First-principles data

Q: What does r²SCAN+rVV10 give for Ba2Rh2Ga in R-3m?
A: The 5p-projected electron count per Ba site in the occupied bands is 5.9, the centre of gravity of the occupied Ba 5p states with respect to the Fermi energy is -14.00 eV, the 4d-projected electron count per Rh site in the occupied bands is 8.6, the centre of gravity of the occupied Rh 4d states with respect to the Fermi energy is -2.11 eV, the 4s-projected electron count per Ga site in the occupied bands is 1.3 and the centre of gravity of the occupied Ga 4s states with respect to the Fermi energy is -6.73 eV.

Q: What does r²SCAN give for Ta6Nb3Te2S3 in P21/m?
A: The 5p-projected electron count per Te site in the occupied bands is 4.2, the centre of gravity of the occupied Te 5p states with respect to the Fermi energy is -4.03 eV, the 3p-projected electron count per S site in the occupied bands is 4.3 and the centre of gravity of the occupied S 3p states with respect to the Fermi energy is -5.94 eV.

Q: What does r²SCAN give for K2IrH2F8 in P21/c?
A: The 3p-projected electron count per K site in the occupied bands is 6.0, the K 3p-band center vs. VBM (occupied states) is -11.72 eV, the 5d-projected electron count per Ir site in the occupied bands is 6.5, the Ir 5d-band center vs. VBM (occupied states) is -3.17 eV, the 1s-projected electron count per H site in the occupied bands is 0.3 and the H 1s-band center vs. VBM (occupied states) is -8.03 eV.

Q: What does r²SCAN give for VMoCr2 in Fm-3m?
A: The 3d-projected electron count per V site in the occupied bands is 3.8, the centre of gravity of the occupied V 3d states with respect to the Fermi energy is -1.62 eV, the 4d-projected electron count per Mo site in the occupied bands is 5.3, the centre of gravity of the occupied Mo 4d states with respect to the Fermi energy is -2.55 eV, the 3d-projected electron count per Cr site in the occupied bands is 5.2 and the centre of gravity of the occupied Cr 3d states with respect to the Fermi energy is -1.78 eV.

Task: estimate the r²SCAN result for Sr2MnPt4Ga3 in P-4m2.
Answer: 4p-projected electron count per Ga site in the occupied bands 2.4 and centre of gravity of the occupied Ga 4p states with respect to the Fermi energy -3.35 eV

Task: estimate the r²SCAN result for Ce3PN5 in I4/mcm.
Answer: 5d-projected electron count per Ce site in the occupied bands 1.4, Ce 5d-band center vs. VBM (occupied states) -3.97 eV, 4f-projected electron count per Ce site in the occupied bands 1.1, Ce 4f-band center vs. VBM (occupied states) -1.00 eV, 3p-projected electron count per P site in the occupied bands 1.1 and P 3p-band center vs. VBM (occupied states) -6.30 eV

Q: What does r²SCAN+rVV10 give for C14H8Cu2N14 in P21/c?
A: The 3d-projected electron count per Cu site in the occupied bands is 9.2, the Cu 3d-band center vs. VBM (occupied states) is -2.30 eV, the 2p-projected electron count per C site in the occupied bands is 2.4, the C 2p-band center vs. VBM (occupied states) is -5.02 eV, the 2p-projected electron count per N site in the occupied bands is 3.8 and the N 2p-band center vs. VBM (occupied states) is -4.00 eV.

Task: estimate the r²SCAN result for HfRh4In3 in I4/mmm.
Answer: 5p-projected electron count per In site in the occupied bands 2.1 and centre of gravity of the occupied In 5p states with respect to the Fermi energy -3.92 eV

Task: estimate the r²SCAN+rVV10 result for CsCd2ScBr8 in C2/m.
Answer: 5p-projected electron count per Cs site in the occupied bands 6.0, Cs 5p-band center vs. VBM (occupied states) -6.74 eV, 4d-projected electron count per Cd site in the occupied bands 10, Cd 4d-band center vs. VBM (occupied states) -7.49 eV, 3d-projected electron count per Sc site in the occupied bands 1.5 and 4p-projected electron count per Br site in the occupied bands 5.6

Task: estimate the r²SCAN result for LaZn2Sn2 in I4/mmm.
Answer: 5s-projected electron count per Sn site in the occupied bands 1.5, centre of gravity of the occupied Sn 5s states with respect to the Fermi energy -7.95 eV, 5p-projected electron count per Sn site in the occupied bands 3.4 and centre of gravity of the occupied Sn 5p states with respect to the Fermi energy -3.14 eV

Q: What does r²SCAN+U give for SrNp2F11 in Ibam?
A: The 6d-projected electron count per Np site in the occupied bands is 1.2, the centre of gravity of the occupied Np 6d states with respect to the Fermi energy is -4.98 eV, the 5f-projected electron count per Np site in the occupied bands is 3.4, the centre of gravity of the occupied Np 5f states with respect to the Fermi energy is -2.08 eV, the 2p-projected electron count per F site in the occupied bands is 5.5 and the centre of gravity of the occupied F 2p states with respect to the Fermi energy is -4.01 eV.

Q: What does r²SCAN give for Ba3Al2ZrO8 in P-3m1?
A: The 5p-projected electron count per Ba site in the occupied bands is 5.9, the Ba 5p-band center vs. VBM (occupied states) is -11.00 eV, the 3p-projected electron count per Al site in the occupied bands is 0.8, the Al 3p-band center vs. VBM (occupied states) is -3.12 eV, the 4d-projected electron count per Zr site in the occupied bands is 1.9 and the Zr 4d-band center vs. VBM (occupied states) is -3.69 eV.

Q: What does r²SCAN give for Ca3Ir in Pnma?
A: The 5d-projected electron count per Ir site in the occupied bands is 8.9 and the centre of gravity of the occupied Ir 5d states with respect to the Fermi energy is -1.93 eV.

Task: estimate the r²SCAN result for HfNbSnB in P-3m1.
Answer: 5p-projected electron count per Sn site in the occupied bands 2.7, centre of gravity of the occupied Sn 5p states with respect to the Fermi energy -2.95 eV, 2p-projected electron count per B site in the occupied bands 2.5 and centre of gravity of the occupied B 2p states with respect to the Fermi energy -2.46 eV

Task: estimate the r²SCAN result for FeNi3Rh2 in C2/m.
Answer: 3d-projected electron count per Fe site in the occupied bands 6.5, centre of gravity of the occupied Fe 3d states with respect to the Fermi energy -3.49 eV, 3d-projected electron count per Ni site in the occupied bands 8.8, centre of gravity of the occupied Ni 3d states with respect to the Fermi energy -2.25 eV, 4d-projected electron count per Rh site in the occupied bands 8.3 and centre of gravity of the occupied Rh 4d states with respect to the Fermi energy -3.05 eV

Q: What does r²SCAN give for Zr3NbZn2 in Cmmm?
A: The 4d-projected electron count per Zr site in the occupied bands is 3.3, the centre of gravity of the occupied Zr 4d states with respect to the Fermi energy is -1.49 eV, the 4d-projected electron count per Nb site in the occupied bands is 4.5, the centre of gravity of the occupied Nb 4d states with respect to the Fermi energy is -1.27 eV, the 3d-projected electron count per Zn site in the occupied bands is 9.9 and the centre of gravity of the occupied Zn 3d states with respect to the Fermi energy is -7.12 eV.

Q: What does r²SCAN give for Mg2Ti3O8 in C2/m?
A: The 3d-projected electron count per Ti site in the occupied bands is 2.0, the Ti 3d-band center vs. VBM (occupied states) is -3.18 eV, the 2p-projected electron count per O site in the occupied bands is 5.0 and the O 2p-band center vs. VBM (occupied states) is -2.32 eV.

Q: What does r²SCAN+rVV10 give for K2TiSnCl8 in P2/m?
A: The 3p-projected electron count per Cl site in the occupied bands is 5.5 and the Cl 3p-band center vs. VBM (occupied states) is -2.96 eV.

Task: estimate the r²SCAN result for CsCdInF6 in Imma.
Answer: 5p-projected electron count per Cs site in the occupied bands 6.0, Cs 5p-band center vs. VBM (occupied states) -5.68 eV, 4d-projected electron count per Cd site in the occupied bands 9.9, Cd 4d-band center vs. VBM (occupied states) -4.89 eV, 5s-projected electron count per In site in the occupied bands 0.4 and In 5s-band center vs. VBM (occupied states) -5.10 eV

Task: estimate the r²SCAN+rVV10 result for Yb(IO3)3·2H2O in P-1.
Answer: 5p-projected electron count per I site in the occupied bands 2.2, I 5p-band center vs. VBM (occupied states) -5.01 eV, 2p-projected electron count per O site in the occupied bands 4.9 and O 2p-band center vs. VBM (occupied states) -2.48 eV

Q: What does r²SCAN give for CrPt9Ga2 in P4/mmm?
A: The 3d-projected electron count per Cr site in the occupied bands is 4.9, the centre of gravity of the occupied Cr 3d states with respect to the Fermi energy is -2.11 eV, the 5d-projected electron count per Pt site in the occupied bands is 8.9, the centre of gravity of the occupied Pt 5d states with respect to the Fermi energy is -3.57 eV, the 4s-projected electron count per Ga site in the occupied bands is 1.2 and the centre of gravity of the occupied Ga 4s states with respect to the Fermi energy is -7.05 eV.

Q: What does r²SCAN+rVV10 give for beryllium selenide in P-3m1?
A: The 4p-projected electron count per Se site in the occupied bands is 4.3 and the Se 4p-band center vs. VBM (occupied states) is -2.63 eV.

Task: estimate the r²SCAN result for La2Bi2Ti3O12 in I4/mmm.
Answer: 6p-projected electron count per Bi site in the occupied bands 1.3, Bi 6p-band center vs. VBM (occupied states) -3.53 eV, 3d-projected electron count per Ti site in the occupied bands 2.0, Ti 3d-band center vs. VBM (occupied states) -3.07 eV, 2p-projected electron count per O site in the occupied bands 4.9 and O 2p-band center vs. VBM (occupied states) -2.21 eV

Q: What does r²SCAN give for ScNiSn3 in Cmmm?
A: The 5p-projected electron count per Sn site in the occupied bands is 2.9 and the centre of gravity of the occupied Sn 5p states with respect to the Fermi energy is -3.53 eV.